Task: estimate the LDA result for HfCdNAs (R-3m, #166).
Answer: D(E) averaged from about 0.2 eV below to about 0.2 eV above E_F 0.396 states/eV per atom

Task: estimate the HSE06 result for Sr2Ru4Si3Ge (Amm2, #38) (under 2.5 GPa).
Answer: D(E) averaged from about 0.2 eV below to about 0.2 eV above E_F 0.154 states/eV per atom

Task: estimate the WC result for La4As (Pm-3m, #221).
Answer: D(E) averaged from about 0.2 eV below to about 0.2 eV above E_F 1.843 states/eV per atom

Task: estimate the r²SCAN+SOC result for MgNbCu4 (F-43m, #216) (fixed MgZrCu4 cell).
Answer: D(E) averaged from about 0.2 eV below to about 0.2 eV above E_F 0.781 states/eV per atom

Task: estimate the vdW-DF3-opt1 result for MoB (I41/amd) (+0.75% shear strain between [110] and [001]).
Answer: D(E) averaged from about 0.2 eV below to about 0.2 eV above E_F 0.338 states/eV per atom, strain energy E_s 0.391 meV atom⁻¹ and shear stress 1.631 GPa

Q: What does HSE06 give for LuCuSn (P63mc, #186)?
A: The D(E) averaged from about 0.2 eV below to about 0.2 eV above E_F is 0.109 states/eV per atom.

Task: estimate the HSE06 result for InAuSn (F-43m, #216) (fixed InNiSn cell).
Answer: D(E) averaged from about 0.2 eV below to about 0.2 eV above E_F 0.201 states/eV per atom and Fermi-surface average of v_F 13.22 10⁵ m/s

Q: What does r2SCAN give for CaAgCuSi2 (I-4m2)?
A: The D(E) averaged from about 0.2 eV below to about 0.2 eV above E_F is 0.270 states/eV per atom.

Q: What does PBEsol give for SnGe3C2 (P3m1, #156) (under 7.5 GPa)?
A: The D(E) averaged from about 0.2 eV below to about 0.2 eV above E_F is 0.197 states/eV per atom.

Task: estimate the TM result for Sr2Ir2AlSi (P4mm, #99) (-4.5% (001) biaxial strain, out-of-plane dimension fixed).
Answer: D(E) averaged from about 0.2 eV below to about 0.2 eV above E_F 0.623 states/eV per atom, strain energy E_s 68.71 meV atom⁻¹ and avg. in-plane stress (+ = tension) -11.26 GPa

Q: What does PBEsol+SOC give for Heusler ZrPd2Al (Fm-3m, #225) (+3% (001) biaxial strain, out-of-plane dimension fixed)?
A: The D(E) averaged from about 0.2 eV below to about 0.2 eV above E_F is 0.712 states/eV per atom and the Fermi-surface average of v_F is 3.874 10⁵ m/s.

Q: What does AM05+SOC give for 1T-VSe2 (P-3m1, #164) (uniaxial [0001] strain of -1%)?
A: The D(E) averaged from about 0.2 eV below to about 0.2 eV above E_F is 0.629 states/eV per atom, the maximum site-projected spin moment is 0.665 μB and the magnitude of the largest atomic orbital magnetic moment is 0.006 μB.

Q: What does HSE06 give for NiCuGa2 (I-4m2, #119)?
A: The D(E) averaged from about 0.2 eV below to about 0.2 eV above E_F is 0.257 states/eV per atom, the Fermi-surface average of v_F is 9.257 10⁵ m/s, the Voigt–Reuss–Hill shear modulus is 40.59 GPa, the Young's modulus (Voigt–Reuss–Hill average) is 110.6 GPa, the C11 is 169.6 GPa and the C12 is 139.6 GPa.

Task: estimate the r2SCAN result for TiNb5In2 (I4/mmm, #139).
Answer: D(E) averaged from about 0.2 eV below to about 0.2 eV above E_F 0.643 states/eV per atom

Q: What does r²SCAN+D3(BJ)-ATM+SOC give for HfPdCuIn (F-43m, #216) (+1.5% (110) biaxial strain)?
A: The D(E) averaged from about 0.2 eV below to about 0.2 eV above E_F is 0.372 states/eV per atom, the Fermi-surface average of v_F is 5.329 10⁵ m/s, the strain energy E_s is 5.284 meV atom⁻¹ and the avg. in-plane stress (+ = tension) is 3.350 GPa.

Q: What does PBEsol give for HfTaAg (P4/nmm, #129)?
A: The D(E) averaged from about 0.2 eV below to about 0.2 eV above E_F is 0.834 states/eV per atom, the Voigt–Reuss–Hill shear modulus is 62.40 GPa, the Young's modulus (Voigt–Reuss–Hill average) is 164.6 GPa, the C11 is 207.1 GPa, the C12 is 121.5 GPa and the C13 is 126.3 GPa.

Q: What does PBEsol give for In2Te (C2/m, #12) (-3% (001) biaxial strain)?
A: The D(E) averaged from about 0.2 eV below to about 0.2 eV above E_F is 0.327 states/eV per atom, the strain energy E_s is 10.32 meV atom⁻¹ and the avg. in-plane stress (+ = tension) is -1.627 GPa.

Q: What does HSE06 give for YPd2Sn (Fm-3m, #225) (under 7.5 GPa)?
A: The D(E) averaged from about 0.2 eV below to about 0.2 eV above E_F is 0.394 states/eV per atom and the Fermi-surface average of v_F is 6.282 10⁵ m/s.

Task: estimate the r²SCAN+rVV10 result for ZrNbAl4 (F-43m, #216) (-0.5% (001) biaxial strain).
Answer: D(E) averaged from about 0.2 eV below to about 0.2 eV above E_F 0.355 states/eV per atom, strain energy E_s 0.836 meV atom⁻¹ and avg. in-plane stress (+ = tension) -1.626 GPa

Task: estimate the PBEsol result for Ni4AgAl5 (P4/mmm, #123).
Answer: D(E) averaged from about 0.2 eV below to about 0.2 eV above E_F 0.363 states/eV per atom, Voigt–Reuss–Hill shear modulus 66.14 GPa, Young's modulus (Voigt–Reuss–Hill average) 173.5 GPa, C11 217.2 GPa, C12 123.5 GPa and C13 131.6 GPa

Q: What does SOGGA11 give for NiSiP (F-43m, #216)?
A: The D(E) averaged from about 0.2 eV below to about 0.2 eV above E_F is 0.625 states/eV per atom and the Fermi-surface average of v_F is 5.165 10⁵ m/s.

Q: What does PBEsol+SOC give for Hf2Mn3Ir (R-3m, #166) (-2% (11-20) biaxial strain) (remark: not the ground state)?
A: The D(E) averaged from about 0.2 eV below to about 0.2 eV above E_F is 0.905 states/eV per atom, the maximum site-projected spin moment is 1.923 μB and the magnitude of the largest atomic orbital magnetic moment is 0.032 μB.

Q: What does r2SCAN give for Sr2CuPbTe4 (P2/m, #10)?
A: The D(E) averaged from about 0.2 eV below to about 0.2 eV above E_F is 0.569 states/eV per atom.

Q: What does r²SCAN+rVV10 give for Ni8Sn (I4/mmm, #139)?
A: The D(E) averaged from about 0.2 eV below to about 0.2 eV above E_F is 1.089 states/eV per atom, the spin polarisation of the electronic states near the Fermi level is -62.81 % and the maximum site-projected spin moment is 0.628 μB.